[TASK on r2SCAN geometries] beta-Ga2O3 (C2/m) containing 1.6×10²¹ molybdenum atoms per cubic centimeter in place of 4.17% of its gallium atoms, ordered neutral dopants, site CN = 6 (O neighbors), undoped-host lattice (r2SCAN), w/o SOC (remark: not checked against measurements): computed mean energy of the lowest majority-spin impurity band in the gap (above the valence band edge) = 2.52 eV, computed bottom of the lowest majority-spin impurity band in the gap (above the valence band edge) = 2.48 eV, computed top of the lowest majority-spin impurity band in the gap (above the valence band edge) = 2.54 eV, filling fraction of the lowest in-gap impurity band in the majority spin channel = 100 %, share on Mo of the lowest majority-spin impurity band in the gap = 82 %, share on Mo's neighbors of the lowest majority-spin impurity band in the gap = 10 %
[TASK on r2SCAN geometries] 4H-SiC (P63mc) with Al on 2.78% of the C sites (1.3×10²¹ cm⁻³), periodic array of neutral dopants, site beside 4 Si (quasi-cubic), at the undoped r2SCAN lattice, site symmetry 3m, no spin-orbit coupling (remark: not checked against measurements; another form is close in energy, and other methods may prefer it): computed mean energy of the lowest majority-spin impurity band in the gap (above the valence band edge) = 0.80 eV, computed bottom of the lowest majority-spin impurity band in the gap (above the valence band edge) = 0.49 eV, computed top of the lowest majority-spin impurity band in the gap (above the valence band edge) = 1.23 eV, filling fraction of the lowest in-gap impurity band in the majority spin channel = 100 %, share on Al of the lowest majority-spin impurity band in the gap = 21 %, share on Al's neighbors of the lowest majority-spin impurity band in the gap = 33 %
[HSE06 on r2SCAN geometries] 4H-SiC (P63mc) with Bi on 6.25% of the C sites (3.0×10²¹ cm⁻³), periodic array of neutral dopants, site beside 4 Si (hexagonal), at the undoped r2SCAN lattice, site symmetry 3m, no spin-orbit coupling (remark: not checked against measurements; another form is close in energy, and other methods may prefer it; the valence band edge is ill-defined): computed mean energy of the lowest majority-spin impurity band in the gap (above the valence band edge) = 0.23 eV, computed bottom of the lowest majority-spin impurity band in the gap (above the valence band edge) = -0.11 eV, computed top of the lowest majority-spin impurity band in the gap (above the valence band edge) = 0.84 eV, filling fraction of the lowest in-gap impurity band in the majority spin channel = 100 %, share on Bi of the lowest majority-spin impurity band in the gap = 32 %, share on Bi's neighbors of the lowest majority-spin impurity band in the gap = 17 %
[r²SCAN] GaN (P63mc) with Ge on 6.25% of the N sites (2.7×10²¹ cm⁻³), periodic array of neutral dopants, at the undoped r2SCAN lattice, no spin-orbit coupling (remark: not checked against measurements; the valence band edge is ill-defined): computed mean energy of the lowest majority-spin impurity band in the gap (above the valence band edge) = 0.12 eV, computed bottom of the lowest majority-spin impurity band in the gap (above the valence band edge) = -0.53 eV, computed top of the lowest majority-spin impurity band in the gap (above the valence band edge) = 0.66 eV, filling fraction of the lowest in-gap impurity band in the majority spin channel = 100 %, share on Ge of the lowest majority-spin impurity band in the gap = 28 %, share on Ge's neighbors of the lowest majority-spin impurity band in the gap = 30 %
[HSE06 on r2SCAN geometries] 3C-SiC (F-43m) with Ga on 3.12% of the C sites (1.5×10²¹ cm⁻³), periodic array of neutral dopants, at the undoped r2SCAN lattice, no spin-orbit coupling (remark: not checked against measurements; the valence band edge is ill-defined): computed mean energy of the lowest majority-spin impurity band in the gap (above the valence band edge) = 0.43 eV, computed bottom of the lowest majority-spin impurity band in the gap (above the valence band edge) = 0.38 eV, computed top of the lowest majority-spin impurity band in the gap (above the valence band edge) = 1.08 eV, filling fraction of the lowest in-gap impurity band in the majority spin channel = 100 %, share on Ga of the lowest majority-spin impurity band in the gap = 32 %, share on Ga's neighbors of the lowest majority-spin impurity band in the gap = 27 %
[TASK on r2SCAN geometries] monoclinic Ga2O3 (β phase, C2/m) with a substitutional W density of 9.5×10²⁰/cm³ (2.5% of the Ga lattice sites), ordered neutral dopants, site CN = 6 (O neighbors), undoped-host lattice (r2SCAN), w/o SOC (remark: not checked against measurements): computed mean energy of the lowest majority-spin impurity band in the gap (above the valence band edge) = 3.33 eV, computed bottom of the lowest majority-spin impurity band in the gap (above the valence band edge) = 3.32 eV, computed top of the lowest majority-spin impurity band in the gap (above the valence band edge) = 3.33 eV, filling fraction of the lowest in-gap impurity band in the majority spin channel = 100 %, share on W of the lowest majority-spin impurity band in the gap = 81 %, share on W's neighbors of the lowest majority-spin impurity band in the gap = 10 %
[HSE06 on r2SCAN geometries] heavily aluminum-doped 3C-SiC (F-43m, doping concentration 1.8×10²¹ cm⁻³, 3.7% C-site substitution), neutral dopants on a regular lattice, r2SCAN cell of the dopant-free crystal, SOC off (remark: not checked against measurements; the valence band edge is ill-defined): computed mean energy of the lowest majority-spin impurity band in the gap (above the valence band edge) = 0.33 eV, computed bottom of the lowest majority-spin impurity band in the gap (above the valence band edge) = 0.07 eV, computed top of the lowest majority-spin impurity band in the gap (above the valence band edge) = 1.60 eV, filling fraction of the lowest in-gap impurity band in the majority spin channel = 100 %, share on Al of the lowest majority-spin impurity band in the gap = 24 %, share on Al's neighbors of the lowest majority-spin impurity band in the gap = 37 %
[TASK on r2SCAN geometries] 3C-SiC (F-43m) with Ga on 1.56% of the C sites (7.6×10²⁰ cm⁻³), periodic array of neutral dopants, at the undoped r2SCAN lattice, no spin-orbit coupling (remark: not checked against measurements): computed mean energy of the lowest majority-spin impurity band in the gap (above the valence band edge) = 0.75 eV, computed bottom of the lowest majority-spin impurity band in the gap (above the valence band edge) = 0.58 eV, computed top of the lowest majority-spin impurity band in the gap (above the valence band edge) = 1.21 eV, filling fraction of the lowest in-gap impurity band in the majority spin channel = 100 %, share on Ga of the lowest majority-spin impurity band in the gap = 31 %, share on Ga's neighbors of the lowest majority-spin impurity band in the gap = 25 %
[LAK on r2SCAN geometries] In-doped 3C-SiC (F-43m, 7.6×10²⁰ cm⁻³, 1.56% of C sites substituted), neutral dopants on a regular lattice, r2SCAN cell of the dopant-free crystal, SOC off (remark: not checked against measurements): computed mean energy of the lowest majority-spin impurity band in the gap (above the valence band edge) = 1.25 eV, computed bottom of the lowest majority-spin impurity band in the gap (above the valence band edge) = 1.09 eV, computed top of the lowest majority-spin impurity band in the gap (above the valence band edge) = 1.72 eV, filling fraction of the lowest in-gap impurity band in the majority spin channel = 100 %, share on In of the lowest majority-spin impurity band in the gap = 32 %, share on In's neighbors of the lowest majority-spin impurity band in the gap = 27 %
[TASK on r2SCAN geometries] 4H-SiC (P63mc) with a substitutional Bi concentration of 1.3×10²¹/cm³ (2.78% of C lattice sites), neutral dopants periodically arranged on hexagonal sites (4 Si neighbors, symmetry 3m), undoped lattice constants from r2SCAN, SOC omitted (remark: not checked against measurements; another form is close in energy, and other methods may prefer it; the valence band edge is ill-defined): computed mean energy of the lowest majority-spin impurity band in the gap (above the valence band edge) = 0.27 eV, computed bottom of the lowest majority-spin impurity band in the gap (above the valence band edge) = 0.01 eV, computed top of the lowest majority-spin impurity band in the gap (above the valence band edge) = 0.99 eV, filling fraction of the lowest in-gap impurity band in the majority spin channel = 100 %, share on Bi of the lowest majority-spin impurity band in the gap = 29 %, share on Bi's neighbors of the lowest majority-spin impurity band in the gap = 14 %
[HSE06 on r2SCAN geometries] beta-Ga2O3 (C2/m) containing 3.2×10²¹ niobium atoms per cubic centimeter in place of 8.33% of its gallium atoms, periodically repeated neutral dopants, site with 6 O neighbors and point symmetry m, r2SCAN lattice constants of the pristine host, no SOC (remark: not checked against measurements): computed mean energy of the lowest majority-spin impurity band in the gap (above the valence band edge) = 3.82 eV, computed bottom of the lowest majority-spin impurity band in the gap (above the valence band edge) = 3.66 eV, computed top of the lowest majority-spin impurity band in the gap (above the valence band edge) = 3.90 eV, filling fraction of the lowest in-gap impurity band in the majority spin channel = 100 %, share on Nb of the lowest majority-spin impurity band in the gap = 82 %, share on Nb's neighbors of the lowest majority-spin impurity band in the gap = 9 %